Computed values

compound, symmetry, case, theory, remark, result
parallel bilayer of MgCl2 on PtSe2 with its upper layer shifted 5/12 of the cell's long diagonal from AbC CaB stacking, -, "sites lettered from the bottom, anions upper-case, strained to a shared lattice, AbC AbC at 1/3", r2SCAN+rVV10, not checked against measurements, interlayer sliding energy measured from the AbC AbC registry 6.22 meV per unit cell; d_int (distance between the layers' facing atomic planes) 3.270 angstrom; electrostatic potential offset between vacuum plateaus (top minus bottom) 173.7 mV
alpha-aluminium oxide, -, "interstitial manganese diffusion, path: the lowest for long-range travel within one plane, charge +1", r²SCAN, a change of spin could lower the barrier; a rival form or path lies close; the supercell may bias an open shell's anisotropy; not checked against measurements, "lowest principal value of the migration dipole tensor, P_saddle − ⟨P_ground⟩ with the ground state averaged over its orientations (positive when it dilates the lattice) 5.1 eV; ΔP2 (ΔP1 ≤ ΔP2 ≤ ΔP3), principal values of the saddle-point elastic dipole minus the orientation-averaged ground-state dipole, positive = expansive 16.0 eV; largest eigenvalue of ΔPij = Pij(saddle) − ⟨Pij(ground state)⟩ averaged over orientations (positive for lattice expansion) 20.2 eV"
diamond-cubic germanium, Fd-3m, "complex of substitutional nitrogen and substitutional bismuth, lowest formation energy configuration for each q", HSE06, -, "ΔEf (q = 0) at a hydrostatic volume change ΔV/V0 = -1.5% -62 meV; ΔEf (q = 0) at a hydrostatic volume change ΔV/V0 = +1.5% 56 meV; change in defect formation energy at -2% biaxial strain in the (001) plane, most favorable orientation, charge state 0 -140 meV; change in defect formation energy at +2% biaxial strain in the (001) plane, most favorable orientation, charge state 0 69 meV; formation energy at -1% strain under [110] uniaxial stress relative to the unstrained crystal, charge state 0, energetically most favourable orientation -92 meV; formation energy at +1% strain under [110] uniaxial stress relative to the unstrained crystal, charge state 0, energetically most favourable orientation -43 meV"
RuSi, Pm-3m, Al on Ru's site, RPBE on r2SCAN geometries, not checked against measurements; may not be converged with the cell's size, heat of solution of aluminum (references: bulk Al and bulk Ru) 2.85 eV
O vacancy near the interface of monoclinic HfO2(001) on amorphous SiO2, -, "2.2 Å into the amorphous SiO2 from interface 1, total charge 0, reaction: among the atoms of Si-Si + NH3, a step that breaks Si-Si and N-H and forms Hf-O, Hf-N, Hf-O, Si-O and Si-H", r2SCAN+rVV10, one path at one site in one model; not checked against measurements, "relative energy of the initial state (zero: separated neutral site and NH3 gas molecule) -0.69 eV; final-state energy, EFS, with the bare neutral site and NH3 in the gas phase as the energy zero -3.00 eV"
clean Pt(111) single-crystal surface, -, "ordered monolayer of the carboxylic acid C13H23F3O2 (R-COOH → RCOO* + ½ H2, R = 12,12,12-trifluorododecyl), 4.28 × 10¹⁴ molecules/cm², 2 per cell", rev-vdW-DF2, this kind of calculation missed its lab check; such changes were mostly too negative, ΔΦ -0.63 eV
bare Al(111), -, "band of the skeletal bend at CH bonded to two C and Ru (mixed with the antisymmetric Ru-C stretch of CH bonded to two C and Ru; the lower in wavenumber of 2 such; 2 modes per cell) at the reacting site after the step RuCp2 → Ru(C5H5)* + C5H5*, 1.1 nm² cell", rev-vdW-DF2, such values missed their lab check in r2SCAN+rVV10; the product may have lower forms, harmonic vibrational frequency (intensity-weighted average) 561 cm^-1
gaseous Re(SiClF2)Cl4, -, -, ωB97M-V//ωB97X-D3(BJ), -, GS spin multiplicity 3
gaseous Mo(CO)5(SMe2), -, name: pentacarbonyl(dimethyl sulfide)molybdenum, ωB97M-V//ωB97X-D3(BJ), not checked against measurements; far from the other functionals, adiabatic ionisation potential (AIP) 7.12 eV
single manganese adatom on molybdenum (110) subjected to 1.5% in-plane biaxial compression, -, -, PBEsol, not checked against measurements, adatom migration barrier for hopping in the most favorable direction 0.305 eV
wurtzite AlN, P63mc, "Be on Al's site next to S on N's site, charge 0, atom: Al with 3 N at 1.85 to 1.86 Å and 1 S at 2.24 Å, 2.2 Å from the defect", HSE06 ΔSCF on r2SCAN geometries, "such values missed their lab check, which had only other elements", Al 2p core-level binding energy shift from the defect-free crystal 0.19 eV
amorphous In-Ga-Zn oxide (In:Ga:Zn = 4:1:1), -, "In atom (bonded to 5 O; 3.78 Å from the defect) at interstitial H (charge -1; as H on metal; nearest metals Ga at 1.6 Å, In at 2.0 Å, In at 3.1 Å, In at 3.3 Å and In at 3.4 Å)", HSE06 on r2SCAN geometries, "such values missed their lab check, which had only other elements; a learned potential made the glass; usually not the lowest form at this charge; includes a lasting rearrangement of the glass", C_Q (e²qQ/h) of ¹¹⁵In -181 MHz